Simulation summary

| compound | symmetry | method | result |
|---|---|---|---|
| BaPd4Ag2 | I4/mmm | DFT-r2SCAN | colour CIELAB (L*) 72; colour CIELAB (a*) 4; colour CIELAB (b*) 0.00; colour CIELAB (C*) 4 |
| Pr7Co6Al7 | P4/mbm | DFT-r2SCAN | resistivity times mean free path along worst axis 66.6 ×10⁻¹⁶ Ω m² |